{"formula": "Li2UMo2O10", "sg": "P-1, No. 2", "case": "p-type transport", "xc": "HSE06+SOC", "remark": "The holes are so heavy that they may hop rather than move in bands, which the calculation assumes", "absolute Seebeck coefficient S(T = 900 K) at doping level N = 1e+18 cm⁻³ [μV/K]": 822, "absolute Seebeck coefficient S(T = 900 K) at doping level N = 1e+19 cm⁻³ [μV/K]": 624, "absolute Seebeck coefficient S(T = 900 K) at doping level N = 1e+20 cm⁻³ [μV/K]": 425, "absolute Seebeck coefficient S(T = 900 K) at doping level N = 1e+21 cm⁻³ [μV/K]": 224}
{"formula": "La(CN2)Br", "sg": "P21/m, No. 11", "xc": "r2SCAN meta-GGA", "average La vibrational frequency ωav [1/cm]": 115, "average C vibrational frequency ωav [1/cm]": 856, "average N vibrational frequency ωav [1/cm]": 562, "average Br vibrational frequency ωav [1/cm]": 117}
{"formula": "LuAlO3 perovskite", "xc": "r2SCAN meta-GGA", "centre of the most intense infrared absorption band [1/cm]": 449, "intensity of the strongest IR band [km/mol]": 557, "total infrared absorption intensity [km/mol]": 4020, "maximum polar LO phonon wavenumber [1/cm]": 758}
{"formula": "MgTeO4", "sg": "P2/c, No. 13", "case": "evaluated at temperature T = 300 K", "xc": "r2SCAN meta-GGA", "cubic anharmonicity of the forces at classical thermal amplitudes as a percentage of the harmonic term": 13, "four-phonon scattering as a percentage of all scattering of heat-carrying phonons": 3, "coherence contribution to lattice thermal conductivity in percent": 2}
{"formula": "Ca2Pm3Tl4", "sg": "P-3m1", "xc": "r2SCAN meta-GGA", "E_f [eV per atom]": -0.45}
{"formula": "ordered SnTe0.5Se1.5", "sg": "Pm, No. 6", "xc": "r2SCAN+rVV10", "remark": "without LO-TO splitting", "highest Γ-point phonon frequency [1/cm]": 234}
{"formula": "CaV2O6", "sg": "C2/m, No. 12", "case": "evaluated at temperature T = 300 K", "xc": "r2SCAN meta-GGA", "κph [W m⁻¹ K⁻¹]": 4.1, "isotopically pure κph [W m⁻¹ K⁻¹]": 4.1, "lattice thermal conductivity at a grain size of 100 nm [W m⁻¹ K⁻¹]": 3.5, "phonon thermal diffusivity [mm²/s]": 1.7, "isochoric heat capacity per unit volume [MJ/(m³ K)]": 2.46, "heat-capacity-weighted mean anharmonic linewidth relative to frequency (%)": 3.7}
{"formula": "Sr6Ni5O15", "sg": "R32", "case": "at 300 K", "xc": "r2SCAN+U", "lattice thermal conductivity along the a axis within a single 100 nm grain [W m⁻¹ K⁻¹]": 1.4, "intragrain lattice thermal conductivity along b for a grain size of 100 nm [W m⁻¹ K⁻¹]": 1.4, "c-axis lattice thermal conductivity of a single 100 nm grain [W m⁻¹ K⁻¹]": 2.7}